Relaxed structures from a DFT study of the etch step (*N)2SiF2 + HF(g) + HF(g) → (*N)SiF3 + *NH + HF(g) (HF breaking the Si-N back bond, with a second HF as the proton's relay; once the site has reacted with 1 HF; the site also has a dative bond to *NH) on amorphous Si3N4 with 4.3 NH2 and 4.3 NH per nm²

They can include metastable forms, forms that only their symmetry keeps from distorting, and reference structures, such as a clean host or a free molecule. Many lattices were held, and may come from another functional. Learned potentials proposed many of the starting structures, and made any amorphous part.

A slab (2 F, 27 H, 45 N and 31 Si atoms), relaxed in r2SCAN+rVV10 with the first 39 atoms held:
105
Lattice="10.7284 0 0 0.5929 10.8538 0 0 0 25" pbc="T T F"
H 2.188 4.547 6
H 5.754 2.33 6.18
H 10.494 4.261 6.169
H 3.997 7.335 6.398
H 6.981 8.052 6.418
H 3.483 2.948 6.589
H 6.258 10.457 6.727
H 5.228 4.859 6.786
Si 1.007 4.577 6.898
H 1.956 8.568 7.009
H 10.335 1.802 7.179
N 3.734 6.919 7.282
Si 5.192 1.868 7.478
N 3.711 2.662 7.536
N 8.811 6.255 7.483
H 2.967 10.382 7.474
N 5.474 0.144 7.553
H 8.732 0.884 7.606
H 11.187 8.916 7.608
N 0.959 6.191 7.706
Si 7.428 7.49 7.714
N 8.138 0.096 7.828
Si 4.791 5.75 7.882
Si 2.231 7.385 7.867
N 10.335 8.554 8.019
N 1.193 3.546 8.275
Si 10.277 6.88 8.401
N 3.258 10.443 8.433
Si 10.619 2.415 8.501
N 6.178 6.616 8.522
Si 6.697 0.455 8.707
N 6.376 2.136 8.839
Si 2.889 3.427 8.774
Si 9.291 9.658 8.783
Si 8.696 4.95 8.914
N 7.897 8.588 8.904
N 9.094 3.269 8.985
N 3.942 4.813 9.137
N 2.371 7.853 9.543
Si 2.251 0.79 9.625
N 0.533 1.162 9.573
Si 3.462 9.264 9.645
Si 7.509 3.047 9.786
N 9.791 5.955 9.787
N 7.239 4.756 9.852
N 3.084 2.274 10.009
N 4.964 8.635 9.997
Si 6.614 8.936 10.013
Si 6.407 6.234 10.21
N 7.072 10.541 10.318
N 9.604 10.616 10.291
Si 3.939 5.066 10.815
N 3.326 10.531 10.819
Si 10.497 0.289 10.906
Si 2.021 7.061 11.1
N 6.935 7.635 11.146
N 4.985 6.266 11.209
N 2.345 5.302 11.302
N 7.754 2.739 11.513
Si 10.064 5.772 11.454
Si 8.38 10.355 11.481
Si 4.756 7.952 11.643
N 0.914 9.681 11.586
Si 3.594 2.313 11.678
N 0.436 7.046 11.697
N 4.674 3.735 11.832
N 10.532 4.147 11.863
N 3.048 8.006 12.146
N 8.956 8.848 12.214
N 4.574 1.176 12.309
N 10.411 1.382 12.279
Si 9.435 2.843 12.331
Si 4.235 10.684 12.324
Si 6.41 3.337 12.446
Si 1.459 4.268 12.429
Si 10.604 8.546 12.353
N 2.163 2.697 12.582
N 8.823 6.121 12.556
Si 7.911 7.54 12.57
H 4.389 4.136 12.744
N 5.161 9.26 12.722
Si 2.062 9.336 12.846
H 6.117 9.599 12.817
N 7.254 0.226 12.903
H 6.391 0.763 12.922
F 6.616 4.832 12.949
H 8.608 5.379 13.213
Si 1.202 1.403 13.254
N 2.791 10.799 13.353
N 0.765 8.752 13.838
H 8.161 10.726 13.793
F 6.183 2.657 13.856
N 8.92 3.258 13.921
N 1.678 5.015 13.958
H 1.491 6.005 14.039
N 7.119 7.585 14.077
H 6.299 8.15 14.245
H 8.308 2.602 14.392
H 9.706 3.457 14.531
H 7.057 6.712 14.581
H 0.822 8.096 14.602
N 0.729 1.916 14.838
H 1.374 4.509 14.779
H 10.71 1.363 15.243
H 1.513 1.886 15.484

A slab (4 F, 29 H, 45 N and 31 Si atoms), relaxed in r2SCAN+rVV10 with the first 39 atoms held:
109
Lattice="10.7284 0 0 0.5929 10.8538 0 0 0 25" pbc="T T F"
H 2.188 4.547 6
H 5.754 2.33 6.18
H 10.494 4.261 6.169
H 3.997 7.335 6.398
H 6.981 8.052 6.418
H 3.483 2.948 6.589
H 6.258 10.457 6.727
H 5.228 4.859 6.786
Si 1.007 4.577 6.898
H 1.956 8.568 7.009
H 10.335 1.802 7.179
N 3.734 6.919 7.282
Si 5.192 1.868 7.478
N 3.711 2.662 7.536
N 8.811 6.255 7.483
H 2.967 10.382 7.474
N 5.474 0.144 7.553
H 8.732 0.884 7.606
H 11.187 8.916 7.608
N 0.959 6.191 7.706
Si 7.428 7.49 7.714
N 8.138 0.096 7.828
Si 4.791 5.75 7.882
Si 2.231 7.385 7.867
N 10.335 8.554 8.019
N 1.193 3.546 8.275
Si 10.277 6.88 8.401
N 3.258 10.443 8.433
Si 10.619 2.415 8.501
N 6.178 6.616 8.522
Si 6.697 0.455 8.707
N 6.376 2.136 8.839
Si 2.889 3.427 8.774
Si 9.291 9.658 8.783
Si 8.696 4.95 8.914
N 7.897 8.588 8.904
N 9.094 3.269 8.985
N 3.942 4.813 9.137
N 2.371 7.853 9.543
Si 2.265 0.79 9.612
N 0.552 1.161 9.567
Si 3.491 9.266 9.646
Si 7.507 3.026 9.811
N 9.802 5.965 9.784
N 7.27 4.748 9.887
N 3.079 2.272 9.981
N 4.985 8.625 9.984
Si 6.633 8.938 10.043
Si 6.415 6.217 10.217
N 7.1 10.545 10.345
N 9.636 10.589 10.285
Si 3.948 5.064 10.825
N 3.449 10.579 10.809
Si 10.518 0.287 10.889
Si 2.009 7.061 11.103
N 4.992 6.271 11.214
N 6.95 7.621 11.156
N 2.325 5.296 11.304
N 7.688 2.526 11.473
Si 10.013 5.784 11.45
Si 8.425 10.372 11.495
Si 3.555 2.393 11.622
Si 4.761 7.954 11.631
N 0.998 9.694 11.554
N 4.598 3.761 11.805
N 10.437 4.124 11.82
N 0.433 7.02 11.766
N 3.066 8.003 12.116
N 4.722 1.347 12.216
N 9.035 8.833 12.193
N 10.421 1.363 12.266
Si 9.354 2.753 12.321
Si 1.366 4.19 12.253
Si 4.414 10.765 12.277
Si 6.145 2.869 12.431
Si 10.685 8.579 12.361
N 2.118 2.684 12.511
N 8.774 6.105 12.565
Si 7.942 7.586 12.555
N 5.254 9.319 12.598
H 4.381 4.218 12.779
H 8.155 5.336 12.808
Si 2.175 9.385 12.807
F 6.649 4.399 12.88
N 7.543 0.211 13.018
H 6.694 0.704 13.232
N 2.335 0.009 13.305
Si 1.213 1.378 13.258
H 5.891 9.23 13.388
N 0.873 8.831 13.822
H 8.367 10.433 13.771
F 6.198 2.411 13.978
N 9.031 3.07 13.98
N 1.413 4.83 13.983
N 7.152 7.86 14.045
F 3.98 4.77 14.089
H 0.927 5.714 14.115
H 8.809 4.029 14.217
H 2.448 4.918 14.205
H 6.293 7.373 14.312
H 8.315 2.477 14.387
H 4.39 6.01 14.456
H 1.027 4.099 14.599
H 0.977 8.202 14.606
F 4.615 6.945 14.718
H 7.775 7.889 14.843
N 0.814 1.829 14.857
H 10.567 2.004 15.065
H 1.3 1.343 15.596

A slab (2 F, 27 H, 45 N and 31 Si atoms), relaxed in r2SCAN+rVV10 with the first 39 atoms held:
105
Lattice="10.7284 0 0 0.5929 10.8538 0 0 0 25" pbc="T T F"
H 2.188 4.547 6
H 5.754 2.33 6.18
H 10.494 4.261 6.169
H 3.997 7.335 6.398
H 6.981 8.052 6.418
H 3.483 2.948 6.589
H 6.258 10.457 6.727
H 5.228 4.859 6.786
Si 1.007 4.577 6.898
H 1.956 8.568 7.009
H 10.335 1.802 7.179
N 3.734 6.919 7.282
Si 5.192 1.868 7.478
N 3.711 2.662 7.536
N 8.811 6.255 7.483
H 2.967 10.382 7.474
N 5.474 0.144 7.553
H 8.732 0.884 7.606
H 11.187 8.916 7.608
N 0.959 6.191 7.706
Si 7.428 7.49 7.714
N 8.138 0.096 7.828
Si 4.791 5.75 7.882
Si 2.231 7.385 7.867
N 10.335 8.554 8.019
N 1.193 3.546 8.275
Si 10.277 6.88 8.401
N 3.258 10.443 8.433
Si 10.619 2.415 8.501
N 6.178 6.616 8.522
Si 6.697 0.455 8.707
N 6.376 2.136 8.839
Si 2.889 3.427 8.774
Si 9.291 9.658 8.783
Si 8.696 4.95 8.914
N 7.897 8.588 8.904
N 9.094 3.269 8.985
N 3.942 4.813 9.137
N 2.371 7.853 9.543
Si 2.262 0.792 9.609
N 0.55 1.152 9.555
Si 3.489 9.267 9.644
Si 7.507 3.02 9.825
N 9.802 5.962 9.781
N 7.267 4.741 9.89
N 3.062 2.278 9.991
N 4.986 8.628 9.971
Si 6.636 8.942 10.039
Si 6.413 6.207 10.213
N 9.642 10.572 10.282
N 7.104 10.547 10.361
Si 3.914 5.092 10.806
N 3.465 10.589 10.807
Si 10.516 0.294 10.886
Si 2.008 7.058 11.106
N 6.933 7.62 11.147
N 4.992 6.266 11.222
N 2.31 5.31 11.286
Si 10.04 5.757 11.446
N 7.678 2.5 11.491
Si 8.441 10.364 11.501
Si 3.495 2.413 11.637
Si 4.774 7.962 11.612
N 0.996 9.7 11.554
N 4.557 3.775 11.788
N 10.49 4.123 11.826
N 0.428 7.028 11.751
N 3.077 8.009 12.118
N 4.717 1.387 12.211
N 10.429 1.376 12.247
N 9.022 8.796 12.185
Si 9.391 2.788 12.318
Si 4.423 10.773 12.278
Si 6.098 2.738 12.436
Si 1.405 4.268 12.411
Si 10.683 8.572 12.352
N 8.751 6.058 12.513
Si 7.946 7.538 12.521
N 2.115 2.698 12.582
N 5.258 9.325 12.597
H 4.41 4.236 12.697
Si 2.175 9.391 12.8
H 8.253 5.269 12.908
F 6.528 4.272 12.994
N 7.646 0.117 13.059
N 2.348 0.011 13.301
Si 1.201 1.374 13.271
H 5.943 9.241 13.343
H 7.224 0.934 13.444
N 0.871 8.832 13.817
H 8.688 10.416 13.769
F 6.271 2.24 13.991
N 9.038 3.154 13.957
N 1.583 4.953 13.973
N 7.104 7.742 14.016
H 1.249 5.886 14.16
H 9.393 4.04 14.291
H 6.462 7.005 14.286
H 8.142 2.947 14.375
H 0.969 8.175 14.578
H 1.459 4.329 14.761
H 7.696 7.955 14.81
N 0.745 1.68 14.879
H 10.51 1.936 15.052
H 1.14 1.086 15.591

A slab (4 F, 29 H, 45 N and 31 Si atoms), relaxed in r2SCAN+rVV10 with the first 39 atoms held:
109
Lattice="10.7284 0 0 0.5929 10.8538 0 0 0 25" pbc="T T F"
H 2.188 4.547 6
H 5.754 2.33 6.18
H 10.494 4.261 6.169
H 3.997 7.335 6.398
H 6.981 8.052 6.418
H 3.483 2.948 6.589
H 6.258 10.457 6.727
H 5.228 4.859 6.786
Si 1.007 4.577 6.898
H 1.956 8.568 7.009
H 10.335 1.802 7.179
N 3.734 6.919 7.282
Si 5.192 1.868 7.478
N 3.711 2.662 7.536
N 8.811 6.255 7.483
H 2.967 10.382 7.474
N 5.474 0.144 7.553
H 8.732 0.884 7.606
H 11.187 8.916 7.608
N 0.959 6.191 7.706
Si 7.428 7.49 7.714
N 8.138 0.096 7.828
Si 4.791 5.75 7.882
Si 2.231 7.385 7.867
N 10.335 8.554 8.019
N 1.193 3.546 8.275
Si 10.277 6.88 8.401
N 3.258 10.443 8.433
Si 10.619 2.415 8.501
N 6.178 6.616 8.522
Si 6.697 0.455 8.707
N 6.376 2.136 8.839
Si 2.889 3.427 8.774
Si 9.291 9.658 8.783
Si 8.696 4.95 8.914
N 7.897 8.588 8.904
N 9.094 3.269 8.985
N 3.942 4.813 9.137
N 2.371 7.853 9.543
Si 2.262 0.794 9.608
N 0.551 1.16 9.564
Si 3.485 9.268 9.652
Si 7.506 3.028 9.811
N 9.807 5.959 9.78
N 7.267 4.748 9.881
N 3.075 2.275 9.984
N 4.986 8.65 10.022
Si 6.644 8.928 10.05
Si 6.42 6.218 10.219
N 9.635 10.594 10.281
N 7.098 10.541 10.354
Si 3.946 5.063 10.824
N 3.435 10.583 10.81
Si 10.518 0.284 10.886
Si 1.998 7.053 11.105
N 6.963 7.611 11.149
N 4.991 6.27 11.211
N 2.32 5.289 11.299
Si 10.001 5.775 11.449
N 7.685 2.535 11.474
N 0.991 9.685 11.546
Si 8.427 10.369 11.494
Si 3.551 2.393 11.626
Si 4.753 7.946 11.639
N 4.596 3.76 11.811
N 10.437 4.116 11.818
N 0.421 7.013 11.77
N 3.055 7.989 12.124
N 4.718 1.337 12.204
N 9.023 8.832 12.177
N 10.423 1.358 12.264
Si 9.353 2.748 12.322
Si 1.363 4.187 12.256
Si 4.405 10.759 12.269
Si 6.145 2.861 12.435
Si 10.671 8.575 12.36
N 2.118 2.681 12.523
N 8.743 6.077 12.537
Si 7.947 7.577 12.571
N 5.246 9.301 12.652
H 4.389 4.245 12.769
H 8.13 5.303 12.776
Si 2.162 9.377 12.804
F 6.634 4.386 12.911
N 7.581 0.232 13.014
H 6.714 0.674 13.263
Si 1.21 1.37 13.262
N 2.928 10.849 13.31
H 5.216 9.074 13.642
N 0.856 8.84 13.818
H 8.53 10.528 13.777
F 6.188 2.385 13.979
N 9.033 3.083 13.979
N 1.413 4.843 13.98
F 3.974 4.92 14.045
H 0.901 5.713 14.11
N 7.322 7.77 14.136
H 8.888 4.058 14.21
H 2.451 4.974 14.184
H 8.282 2.546 14.397
H 4.367 6.167 14.429
H 7.099 8.715 14.414
H 6.601 7.154 14.496
H 1.057 4.112 14.611
H 0.927 8.239 14.626
F 4.611 7.092 14.713
N 0.803 1.806 14.861
H 10.558 2.011 15.052
H 1.256 1.292 15.603

A slab (2 F, 27 H, 45 N and 31 Si atoms), relaxed in r2SCAN+rVV10 with the first 39 atoms held:
105
Lattice="10.7284 0 0 0.5929 10.8538 0 0 0 25" pbc="T T F"
H 2.188 4.547 6
H 5.754 2.33 6.18
H 10.494 4.261 6.169
H 3.997 7.335 6.398
H 6.981 8.052 6.418
H 3.483 2.948 6.589
H 6.258 10.457 6.727
H 5.228 4.859 6.786
Si 1.007 4.577 6.898
H 1.956 8.568 7.009
H 10.335 1.802 7.179
N 3.734 6.919 7.282
Si 5.192 1.868 7.478
N 3.711 2.662 7.536
N 8.811 6.255 7.483
H 2.967 10.382 7.474
N 5.474 0.144 7.553
H 8.732 0.884 7.606
H 11.187 8.916 7.608
N 0.959 6.191 7.706
Si 7.428 7.49 7.714
N 8.138 0.096 7.828
Si 4.791 5.75 7.882
Si 2.231 7.385 7.867
N 10.335 8.554 8.019
N 1.193 3.546 8.275
Si 10.277 6.88 8.401
N 3.258 10.443 8.433
Si 10.619 2.415 8.501
N 6.178 6.616 8.522
Si 6.697 0.455 8.707
N 6.376 2.136 8.839
Si 2.889 3.427 8.774
Si 9.291 9.658 8.783
Si 8.696 4.95 8.914
N 7.897 8.588 8.904
N 9.094 3.269 8.985
N 3.942 4.813 9.137
N 2.371 7.853 9.543
Si 2.262 0.792 9.609
N 0.55 1.152 9.555
Si 3.49 9.267 9.644
Si 7.508 3.02 9.824
N 9.802 5.962 9.781
N 7.267 4.74 9.889
N 3.061 2.279 9.991
N 4.986 8.628 9.972
Si 6.636 8.941 10.04
Si 6.414 6.206 10.213
N 9.642 10.571 10.283
N 7.103 10.546 10.361
Si 3.914 5.093 10.806
N 3.466 10.588 10.806
Si 10.516 0.293 10.886
Si 2.007 7.058 11.106
N 6.939 7.617 11.144
N 4.993 6.267 11.221
N 2.31 5.31 11.287
Si 10.039 5.757 11.446
N 7.678 2.5 11.49
Si 8.438 10.365 11.501
Si 3.495 2.413 11.637
Si 4.772 7.961 11.612
N 0.997 9.699 11.554
N 4.557 3.776 11.79
N 10.489 4.122 11.826
N 0.427 7.027 11.754
N 3.077 8.007 12.119
N 4.72 1.388 12.208
N 10.43 1.374 12.249
N 9.023 8.799 12.19
Si 9.392 2.786 12.319
Si 4.426 10.774 12.276
Si 6.1 2.745 12.432
Si 1.403 4.268 12.411
Si 10.684 8.572 12.354
N 8.751 6.057 12.514
Si 7.948 7.539 12.523
N 2.115 2.698 12.582
N 5.263 9.326 12.592
H 4.405 4.237 12.699
Si 2.178 9.391 12.798
H 8.241 5.266 12.895
F 6.535 4.281 12.984
N 7.637 0.12 13.058
N 2.351 0.01 13.301
Si 1.204 1.373 13.272
H 7.187 0.924 13.441
H 5.919 9.223 13.361
N 0.875 8.834 13.818
H 8.679 10.425 13.773
F 6.266 2.253 13.99
N 9.042 3.151 13.96
N 1.58 4.952 13.973
N 7.112 7.736 14.024
H 1.232 5.881 14.161
H 9.368 4.053 14.281
H 6.543 6.954 14.33
H 8.154 2.921 14.381
H 0.978 8.173 14.576
H 1.456 4.325 14.759
H 7.701 8.024 14.796
N 0.751 1.678 14.882
H 10.519 1.947 15.053
H 1.134 1.072 15.591

A slab (4 F, 29 H, 45 N and 31 Si atoms), relaxed in r2SCAN+rVV10 with the first 39 atoms held:
109
Lattice="10.7284 0 0 0.5929 10.8538 0 0 0 25" pbc="T T F"
H 2.188 4.547 6
H 5.754 2.33 6.18
H 10.494 4.261 6.169
H 3.997 7.335 6.398
H 6.981 8.052 6.418
H 3.483 2.948 6.589
H 6.258 10.457 6.727
H 5.228 4.859 6.786
Si 1.007 4.577 6.898
H 1.956 8.568 7.009
H 10.335 1.802 7.179
N 3.734 6.919 7.282
Si 5.192 1.868 7.478
N 3.711 2.662 7.536
N 8.811 6.255 7.483
H 2.967 10.382 7.474
N 5.474 0.144 7.553
H 8.732 0.884 7.606
H 11.187 8.916 7.608
N 0.959 6.191 7.706
Si 7.428 7.49 7.714
N 8.138 0.096 7.828
Si 4.791 5.75 7.882
Si 2.231 7.385 7.867
N 10.335 8.554 8.019
N 1.193 3.546 8.275
Si 10.277 6.88 8.401
N 3.258 10.443 8.433
Si 10.619 2.415 8.501
N 6.178 6.616 8.522
Si 6.697 0.455 8.707
N 6.376 2.136 8.839
Si 2.889 3.427 8.774
Si 9.291 9.658 8.783
Si 8.696 4.95 8.914
N 7.897 8.588 8.904
N 9.094 3.269 8.985
N 3.942 4.813 9.137
N 2.371 7.853 9.543
Si 2.257 0.792 9.608
N 0.544 1.16 9.57
Si 3.482 9.268 9.653
Si 7.506 3.022 9.819
N 9.801 5.969 9.784
N 7.274 4.749 9.899
N 3.07 2.273 9.981
N 4.98 8.635 9.97
Si 6.623 8.948 10.015
Si 6.406 6.218 10.216
N 7.098 10.546 10.344
N 9.635 10.579 10.284
Si 3.949 5.061 10.825
N 3.432 10.587 10.811
Si 10.514 0.28 10.893
Si 2.029 7.071 11.116
N 4.988 6.27 11.206
N 6.896 7.655 11.165
N 2.329 5.301 11.304
Si 10.02 5.786 11.45
N 7.683 2.494 11.479
Si 8.423 10.343 11.488
Si 3.54 2.4 11.621
Si 4.82 7.963 11.635
N 0.986 9.685 11.564
N 4.59 3.758 11.806
N 10.445 4.126 11.818
N 0.446 7.012 11.782
N 3.099 8.028 12.117
N 4.71 1.35 12.213
N 9.016 8.784 12.16
N 10.404 1.36 12.269
Si 9.355 2.762 12.316
Si 1.371 4.2 12.26
Si 4.381 10.771 12.287
Si 6.107 2.82 12.427
Si 10.671 8.566 12.369
N 2.107 2.684 12.516
N 8.751 6.075 12.543
Si 7.911 7.548 12.563
H 8.13 5.293 12.74
N 5.241 9.334 12.659
H 4.389 4.26 12.78
Si 2.165 9.378 12.821
F 6.63 4.332 12.914
H 6.189 9.584 12.931
N 7.443 0.032 13.042
N 2.314 0.011 13.311
Si 1.196 1.38 13.263
H 6.906 0.807 13.38
N 0.859 8.826 13.829
H 8.472 10.372 13.794
F 6.24 2.318 13.971
N 9.039 3.119 13.97
N 1.454 4.847 13.982
F 4.01 4.902 14.006
N 7.097 7.591 14.05
H 0.977 5.734 14.128
H 8.975 4.109 14.177
H 2.504 4.95 14.162
H 6.19 7.995 14.239
H 8.242 2.664 14.398
H 1.096 4.123 14.62
H 4.261 6.226 14.572
H 7.229 6.788 14.647
H 0.949 8.223 14.634
N 0.795 1.826 14.862
F 4.301 7.108 14.976
H 10.549 2.024 15.057
H 1.254 1.313 15.601

A slab (2 F, 27 H, 45 N and 31 Si atoms), relaxed in r2SCAN+rVV10 with the first 39 atoms held:
105
Lattice="10.7284 0 0 0.5929 10.8538 0 0 0 25" pbc="T T F"
H 2.188 4.547 6
H 5.754 2.33 6.18
H 10.494 4.261 6.169
H 3.997 7.335 6.398
H 6.981 8.052 6.418
H 3.483 2.948 6.589
H 6.258 10.457 6.727
H 5.228 4.859 6.786
Si 1.007 4.577 6.898
H 1.956 8.568 7.009
H 10.335 1.802 7.179
N 3.734 6.919 7.282
Si 5.192 1.868 7.478
N 3.711 2.662 7.536
N 8.811 6.255 7.483
H 2.967 10.382 7.474
N 5.474 0.144 7.553
H 8.732 0.884 7.606
H 11.187 8.916 7.608
N 0.959 6.191 7.706
Si 7.428 7.49 7.714
N 8.138 0.096 7.828
Si 4.791 5.75 7.882
Si 2.231 7.385 7.867
N 10.335 8.554 8.019
N 1.193 3.546 8.275
Si 10.277 6.88 8.401
N 3.258 10.443 8.433
Si 10.619 2.415 8.501
N 6.178 6.616 8.522
Si 6.697 0.455 8.707
N 6.376 2.136 8.839
Si 2.889 3.427 8.774
Si 9.291 9.658 8.783
Si 8.696 4.95 8.914
N 7.897 8.588 8.904
N 9.094 3.269 8.985
N 3.942 4.813 9.137
N 2.371 7.853 9.543
Si 2.257 0.794 9.606
N 0.545 1.157 9.56
Si 3.478 9.268 9.652
Si 7.507 3.02 9.826
N 9.798 5.967 9.784
N 7.27 4.745 9.897
N 3.061 2.279 9.99
N 4.979 8.637 9.968
Si 6.623 8.949 10.008
Si 6.404 6.211 10.216
N 7.096 10.546 10.348
N 9.637 10.584 10.277
Si 3.915 5.085 10.808
N 3.442 10.594 10.81
Si 10.514 0.29 10.888
Si 2.028 7.064 11.118
N 4.988 6.262 11.215
N 6.88 7.659 11.166
N 2.316 5.31 11.295
N 7.676 2.488 11.491
Si 10.039 5.764 11.45
N 0.989 9.69 11.549
Si 8.433 10.337 11.479
Si 3.488 2.406 11.639
Si 4.83 7.966 11.626
N 4.557 3.765 11.795
N 10.482 4.124 11.826
N 0.442 7.019 11.761
N 3.108 8.03 12.124
N 9.016 8.768 12.127
N 4.702 1.371 12.214
N 10.406 1.362 12.26
Si 9.389 2.789 12.321
Si 10.673 8.562 12.344
Si 4.381 10.772 12.29
Si 6.101 2.739 12.436
Si 1.4 4.267 12.414
N 8.74 6.058 12.516
Si 7.921 7.532 12.541
N 2.099 2.689 12.573
H 4.41 4.231 12.703
N 5.251 9.337 12.67
H 8.185 5.26 12.811
Si 2.16 9.382 12.807
H 6.214 9.614 12.863
F 6.54 4.265 12.988
N 8.057 10.845 13.049
N 2.322 0.004 13.31
Si 1.187 1.371 13.281
H 7.035 0.815 13.422
N 0.85 8.831 13.812
H 8.546 10.334 13.77
F 6.272 2.229 13.986
N 9.047 3.147 13.964
N 1.583 4.943 13.976
N 7.114 7.584 14.036
H 1.265 5.881 14.167
H 9.284 4.086 14.255
H 6.308 8.146 14.26
H 8.178 2.856 14.391
H 0.923 8.195 14.593
H 7.225 6.802 14.662
H 1.451 4.319 14.763
N 0.749 1.684 14.89
H 10.53 1.992 15.067
H 1.12 1.073 15.601

A slab (4 F, 29 H, 45 N and 31 Si atoms), relaxed in r2SCAN+rVV10 with the first 39 atoms held:
109
Lattice="10.7284 0 0 0.5929 10.8538 0 0 0 25" pbc="T T F"
H 2.188 4.547 6
H 5.754 2.33 6.18
H 10.494 4.261 6.169
H 3.997 7.335 6.398
H 6.981 8.052 6.418
H 3.483 2.948 6.589
H 6.258 10.457 6.727
H 5.228 4.859 6.786
Si 1.007 4.577 6.898
H 1.956 8.568 7.009
H 10.335 1.802 7.179
N 3.734 6.919 7.282
Si 5.192 1.868 7.478
N 3.711 2.662 7.536
N 8.811 6.255 7.483
H 2.967 10.382 7.474
N 5.474 0.144 7.553
H 8.732 0.884 7.606
H 11.187 8.916 7.608
N 0.959 6.191 7.706
Si 7.428 7.49 7.714
N 8.138 0.096 7.828
Si 4.791 5.75 7.882
Si 2.231 7.385 7.867
N 10.335 8.554 8.019
N 1.193 3.546 8.275
Si 10.277 6.88 8.401
N 3.258 10.443 8.433
Si 10.619 2.415 8.501
N 6.178 6.616 8.522
Si 6.697 0.455 8.707
N 6.376 2.136 8.839
Si 2.889 3.427 8.774
Si 9.291 9.658 8.783
Si 8.696 4.95 8.914
N 7.897 8.588 8.904
N 9.094 3.269 8.985
N 3.942 4.813 9.137
N 2.371 7.853 9.543
Si 2.241 0.787 9.628
N 0.517 1.143 9.563
Si 3.464 9.261 9.637
Si 7.502 3.048 9.808
N 9.796 5.956 9.796
N 7.251 4.763 9.851
N 3.042 2.266 10.021
N 4.963 8.636 10.004
Si 6.613 8.93 10.011
Si 6.403 6.227 10.203
N 7.067 10.534 10.323
N 9.594 10.598 10.302
Si 4.027 4.986 10.85
N 3.305 10.515 10.822
Si 10.486 0.284 10.893
Si 2.045 7.037 11.078
N 6.964 7.622 11.13
N 4.989 6.274 11.2
N 2.393 5.286 11.283
N 7.758 2.762 11.534
Si 10.067 5.787 11.461
Si 8.367 10.353 11.489
N 4.797 3.657 11.62
Si 4.733 7.938 11.641
N 0.897 9.684 11.598
Si 3.702 2.346 11.658
N 0.461 7.036 11.711
N 10.547 4.169 11.913
N 3.036 7.992 12.144
N 4.568 1.151 12.342
N 10.424 1.403 12.264
Si 1.488 4.243 12.316
N 8.953 8.85 12.262
Si 4.235 10.675 12.309
Si 9.397 2.854 12.352
Si 6.316 3.403 12.403
Si 10.604 8.537 12.363
Si 7.905 7.53 12.548
N 2.205 2.722 12.621
N 8.871 6.151 12.615
N 5.153 9.244 12.717
Si 2.064 9.323 12.828
H 6.105 9.607 12.778
N 7.218 0.212 12.904
H 6.394 0.812 12.911
F 6.672 4.875 12.89
Si 1.233 1.387 13.16
H 8.561 5.369 13.181
N 2.783 10.792 13.347
H 7.623 0 13.801
F 6.196 2.7 13.825
H 1.329 6.123 13.76
N 0.777 8.744 13.847
N 1.684 5.173 13.908
N 8.966 3.233 13.952
N 6.952 7.477 14.015
H 2.681 5.277 14.127
H 5.54 6.515 14.171
H 6.448 8.32 14.273
H 8.186 2.791 14.417
F 4.67 6.144 14.401
H 9.62 3.656 14.608
H 0.856 8.095 14.617
H 1.169 4.724 14.735
H 7.501 7.162 14.81
N 0.743 1.645 14.899
H 10.603 1.136 15.068
H 0.584 2.704 15.281
H 1.462 1.205 15.473
F 0.365 3.94 15.702

A slab (2 F, 27 H, 45 N and 31 Si atoms), relaxed in r2SCAN+rVV10 with the first 39 atoms held:
105
Lattice="10.7284 0 0 0.5929 10.8538 0 0 0 25" pbc="T T F"
H 2.188 4.547 6
H 5.754 2.33 6.18
H 10.494 4.261 6.169
H 3.997 7.335 6.398
H 6.981 8.052 6.418
H 3.483 2.948 6.589
H 6.258 10.457 6.727
H 5.228 4.859 6.786
Si 1.007 4.577 6.898
H 1.956 8.568 7.009
H 10.335 1.802 7.179
N 3.734 6.919 7.282
Si 5.192 1.868 7.478
N 3.711 2.662 7.536
N 8.811 6.255 7.483
H 2.967 10.382 7.474
N 5.474 0.144 7.553
H 8.732 0.884 7.606
H 11.187 8.916 7.608
N 0.959 6.191 7.706
Si 7.428 7.49 7.714
N 8.138 0.096 7.828
Si 4.791 5.75 7.882
Si 2.231 7.385 7.867
N 10.335 8.554 8.019
N 1.193 3.546 8.275
Si 10.277 6.88 8.401
N 3.258 10.443 8.433
Si 10.619 2.415 8.501
N 6.178 6.616 8.522
Si 6.697 0.455 8.707
N 6.376 2.136 8.839
Si 2.889 3.427 8.774
Si 9.291 9.658 8.783
Si 8.696 4.95 8.914
N 7.897 8.588 8.904
N 9.094 3.269 8.985
N 3.942 4.813 9.137
N 2.371 7.853 9.543
Si 2.241 0.79 9.634
N 0.515 1.146 9.574
Si 3.451 9.265 9.635
Si 7.501 3.048 9.81
N 7.245 4.758 9.844
N 9.791 5.957 9.79
N 3.068 2.254 10.001
N 4.959 8.637 10.008
Si 6.611 8.926 9.995
Si 6.397 6.21 10.188
N 7.064 10.525 10.325
N 9.599 10.587 10.311
N 3.301 10.509 10.827
Si 10.487 0.297 10.919
Si 4.011 4.987 10.865
Si 2.036 7.02 11.089
N 7.011 7.593 11.076
N 5 6.277 11.218
N 2.389 5.29 11.316
Si 10.11 5.735 11.441
N 7.752 2.785 11.544
Si 8.367 10.365 11.488
N 4.798 3.655 11.621
Si 4.676 7.941 11.613
N 0.895 9.689 11.616
Si 3.691 2.338 11.655
N 0.445 7.037 11.686
N 10.572 4.124 11.84
N 3.023 7.994 12.156
N 4.578 1.132 12.317
N 10.404 1.386 12.296
Si 9.424 2.862 12.332
N 8.963 8.859 12.299
Si 4.213 10.676 12.328
Si 6.306 3.399 12.408
Si 1.508 4.246 12.428
Si 7.996 7.496 12.412
Si 10.625 8.526 12.365
N 2.215 2.683 12.569
N 8.877 6.098 12.583
N 5.173 9.215 12.722
H 6.112 9.623 12.655
N 7.166 0.193 12.895
H 6.341 0.799 12.861
Si 2.053 9.335 12.852
F 6.619 4.878 12.98
Si 1.231 1.42 13.238
H 8.642 5.331 13.211
N 2.787 10.782 13.373
H 7.643 0.135 13.78
F 6.206 2.684 13.83
N 8.969 3.325 13.933
H 6.147 8.176 13.87
N 0.778 8.71 13.858
N 1.635 4.998 13.972
H 1.407 5.982 14.02
N 6.948 7.5 13.962
H 6.559 6.558 14.071
H 8.207 2.825 14.374
H 0.901 7.982 14.548
H 9.773 3.326 14.556
N 0.755 1.934 14.828
H 1.25 4.495 14.761
H 7.495 7.729 14.789
H 10.797 1.319 15.254
H 1.554 1.977 15.452
